DFT results

Q: What does TASK give for NbWS$_2$Se$_2$ (space group P3m1)?
A: The average DOS within approximately ±0.4 eV of the Fermi level is 0.349 states/eV per atom.

Task: estimate the DFT-r2SCAN result for Cu$_3$AsSe$_4$ (space group I-42m).
Answer: average DOS within approximately ±0.4 eV of the Fermi level 0.345 states/eV per atom

Task: estimate the DFT-PBEsol result for Sr$_2$IrZn$_7$ (space group P-4m2).
Answer: average DOS within approximately ±0.4 eV of the Fermi level 0.459 states/eV per atom

Task: estimate the DFT-r2SCAN result for the point defect Ta$_{Zr}$ (site 1 of 2) in Zr$_4$ZnGaC$_2$ (space group P-6m2) (1-in-16 replacement).
Answer: lattice parameter along the a axis 3.313 angstrom, c 14.16 angstrom, mean dopant–neighbour distance over the 3 closest atoms 2.163 angstrom and ΔV$_{atom}$/V$_{atom}$ -1.245 %

Q: What does DFT-r2SCAN give for the point defect Va$_{Ni}^{0}$ in HfNi$_4$Si$_2$ (space group P4$_2$/mnm) (28 atoms/cell)?
A: The average displacement of first-nearest-neighbor atoms away from the defect site is -0.037 angstrom and the largest displacement magnitude among host-lattice atoms is 0.081 angstrom.

Q: What does DFT-r2SCAN give for FeRh2Se4 (space group P-1)?
A: The calculated HOMO-LUMO energy gap ΔE$_{HL}$ is 0.086 eV.

Q: What does OFR2 give for Zr2CrN3 (space group Immm)?
A: The average DOS within approximately ±0.2 eV of the Fermi level is 0.278 states/eV per atom, the spin polarization near E$_F$ is -13.49 % and the largest on-site spin moment is 2.733 μ_B.

Task: estimate the DFT-r2SCAN result for the (001) surface plane of PtNi$_2$ (space group I4$_1$/amd) (film thickness 5.5 Å).
Answer: net magnetic moment μ 0.75 μB/atom

Task: estimate the DFT-r2SCAN result for the point defect B$_{C}$ (site 4 of 6) in Ta$_4$NbV$_3$C$_8$ (space group Pmm2) (1-in-16 replacement).
Answer: lattice parameter along the a axis 3.101 angstrom, length of lattice vector b 8.740 angstrom, c 6.181 angstrom, mean dopant–neighbour distance over the 6 closest atoms 2.193 angstrom and ΔV$_{atom}$/V$_{atom}$ 0.565 %

Task: estimate the DFT (LDA) result for cubic perovskite BaRuO$_3$ (space group Pm-3m).
Answer: average DOS within approximately ±0.4 eV of the Fermi level 0.784 states/eV per atom, spin polarization near E$_F$ 1.36 % and largest on-site spin moment 0.549 μ_B

Q: What does CAM-B3LYP give for the point defect Va$_{Ti}^{0}$ in ZrTiSi$_2$Se$_2$ (space group P4mm) (48 atoms/cell) (remark: doubtful)?
A: The calculated maximum bandgap in the neighbourhood of the Fermi energy is 1.273 eV and the calculated HOMO-LUMO energy gap ΔE$_{HL}$ is 1.273 eV.

Q: What does r²SCAN+D3(BJ) give for the point defect Ga$_{As}^{0}$ in In$_3$GaP$_3$As (space group Amm2) (32 atoms/cell) (remark: doubtful: the moment doesn't fit the electron count, so bands are partly filled on this k-mesh)?
A: The net spin magnetic moment per cell is 0.778 μ_B and the largest on-site spin moment is 0.106 μ_B.